{"compound": "Ti4Ta4SiGe3", "space_group": "Amm2", "system": "+2.4% biaxial strain in the (100) plane, other dimensions held", "method": "HSE03", "electronic density of states near the Fermi level (within about 0.4 eV) [states/eV per atom]": 0.485, "E_strained − E_unstrained [meV atom⁻¹]": 24.45, "average in-plane normal stress (+ tensile, − compressive) [GPa]": 9.118}
{"compound": "ordered SrAgP0.5As0.5", "space_group": "P-6m2", "system": "pressurized to 1 GPa", "method": "HSE", "a [Å]": 4.467, "lattice parameter c [Å]": 8.267, "ρ_calc [g/cm^3]": 5.775, "average nearest-neighbor distance ⟨d_NN⟩ [Å]": 2.815, "shortest Sr nearest-neighbour distance [Å]": 3.287, "longest center-to-vertex distance in the Sr coordination polyhedron [Å]": 3.323}
{"compound": "K2TiBr4Cl2", "space_group": "I4/mmm", "method": "r²SCAN", "formation energy from the elements [eV atom⁻¹]": -1.89}
{"compound": "Cd2SnPbGe2P2As2", "space_group": "P1", "method": "r²SCAN", "average volume per atom [Å³/atom]": 24.5}
{"compound": "Ba2CuO2F", "space_group": "R-3m", "system": "(0001) in-plane biaxial strain of +2%", "method": "GGA-PBEsol", "remark": "without LO-TO splitting", "maximum zone-center phonon frequency (no LO-TO splitting) [cm^-1]": 639}
{"compound": "Ga4AlBN6", "space_group": "R3", "method": "GGA-PBEsol", "incompressibility [GPa]": 209}
{"compound": "PdAuPtSn2", "space_group": "P3m1", "method": "MS1", "formation energy from the elements [eV atom⁻¹]": -0.42}
{"compound": "ordered AgGaS1.5Te0.5", "space_group": "C2", "system": "(001) in-plane biaxial strain of -1.5%", "method": "DFT-LDA", "average volume per atom [Å³/atom]": 22.1}
{"compound": "LiAu2ZnAl", "space_group": "P3m1", "method": "GGA-PBEsol", "basal-plane ρλ [10⁻¹⁶ Ω m²]": 11.25, "ρ_0λ along c [10⁻¹⁶ Ω m²]": 8.563, "ν_VRH": 0.338, "polycrystalline longitudinal elastic wave velocity v_l [km s⁻¹]": 3.686, "polycrystalline transverse sound velocity [km s⁻¹]": 1.825, "θ_D from elastic constants [K]": 238.8}
{"compound": "RbNaGe2H6", "space_group": "Pm", "method": "PET-OMat-S (machine-learned potential)", "remark": "doubtful: it relaxed to a cell whose proportions differ from the given one's by over 8%", "average volume per atom [Å³/atom]": 18.9}
{"compound": "Sr6Te3S2Se", "space_group": "C2", "method": "PET-OMAD-S (machine-learned potential)", "polycrystalline transverse sound velocity [km s⁻¹]": 2.360, "θ_D from elastic constants [K]": 246.2}
{"compound": "AgMg2Ga", "space_group": "R3m", "method": "DFT-LDA", "average volume per atom [Å³/atom]": 18.3}
{"compound": "ordered Mg0.5Cd0.25Zn0.25Te", "space_group": "P-4m2", "system": "pressurized to 6 GPa", "method": "rSCAN", "calculated minimum direct band gap [eV]": 2.344}
{"compound": "Ta2Nb3Ge", "space_group": "R-3m", "method": "GGA-PBEsol", "basal-plane ρλ [10⁻¹⁶ Ω m²]": 11.72, "ρ_0λ along c [10⁻¹⁶ Ω m²]": 12.57, "ν_VRH": 0.353, "polycrystalline longitudinal elastic wave velocity v_l [km s⁻¹]": 4.856, "polycrystalline transverse sound velocity [km s⁻¹]": 2.312, "θ_D from elastic constants [K]": 298.9}
{"compound": "CdZn5O6", "space_group": "Pmm2", "method": "r²SCAN", "lowest zone-centre optic mode frequency (negative when imaginary) [cm^-1]": 52.43, "Tr(κ_L)/3 at 300 K [W/m·K]": 16.22, "isotopically pure lattice thermal conductivity κ_pure at 300 K, averaged over x, y and z [W/m·K]": 17.30}
{"compound": "TiAg", "space_group": "Pmma", "system": "(010) in-plane biaxial strain of +2.4%", "method": "GGA-PBEsol", "electronic density of states near the Fermi level (within about 0.2 eV) [states/eV per atom]": 1.255, "avg. Fermi velocity v_F [10⁵ m/s]": 2.970, "maximum local spin moment [Bohr magnetons]": 0.000, "average in-plane normal stress (+ tensile, − compressive) [GPa]": 4.821, "spin polarization near the Fermi level [%]": 0.67}
{"compound": "AgPbBrCl2", "space_group": "Pm", "method": "HSEsol", "highest Γ-point phonon frequency of the simulation cell [cm^-1]": 213.8, "ΔH_mix relative to AgPbBr3 (Pm) and AgPbCl3 (Pm) [meV atom⁻¹]": -1.025}
{"compound": "Ga2AlP3", "space_group": "I-4m2", "system": "pressurized to 6 GPa", "method": "GGA-PBEsol", "average volume per atom [Å³/atom]": 19.0}
{"compound": "Ti2CP", "space_group": "P6_3/mmc", "method": "MACE-MPA-0 (machine-learned potential)", "Hill-averaged shear modulus G_H [GPa]": 121.2, "VRH Young's modulus [GPa]": 301.1, "elastic constant C11 [GPa]": 310.0, "elastic constant C12 [GPa]": 99.71, "elastic constant C13 [GPa]": 148.0, "elastic constant C33 [GPa]": 364.8}
{"compound": "ordered LaSb0.5As0.5", "space_group": "P4/mmm", "method": "PET-OMAD-S (machine-learned potential)", "Hill-averaged shear modulus G_H [GPa]": 12.60, "VRH Young's modulus [GPa]": 35.63, "highest Γ-point phonon frequency of the simulation cell [cm^-1]": 136.3, "ΔH_mix relative to LaSb (Fm-3m) and LaAs (Fm-3m) [meV atom⁻¹]": 43.96, "ν_VRH": 0.414, "polycrystalline longitudinal elastic wave velocity v_l [km s⁻¹]": 3.711}
{"compound": "SrAg4P2", "space_group": "R-3m", "method": "HISS", "remark": "doubtful", "calculated bandgap energy [eV]": 0.21}
{"compound": "HfTi5Mo2Ga4", "space_group": "C2/m", "method": "r²SCAN", "ρ_calc [g/cm^3]": 7.652, "average nearest-neighbor distance ⟨d_NN⟩ [Å]": 2.716, "a [Å]": 8.667, "lattice parameter b [Å]": 6.827, "lattice parameter c [Å]": 6.866, "lattice parameter β (conventional cell) [°]": 108.3}
{"compound": "AgZnSO4F", "space_group": "C2/c", "system": "at the lattice parameters of NaZnSO4F", "method": "evGW@r²SCAN", "calculated minimum direct band gap [eV]": 6.556}
{"compound": "Sn3Si5GeC3", "space_group": "Cm", "system": "-3% biaxial strain in the (001) plane", "method": "PET-OMAD-S (machine-learned potential)", "E_strained − E_unstrained [meV atom⁻¹]": 23.54, "average in-plane normal stress (+ tensile, − compressive) [GPa]": -7.290}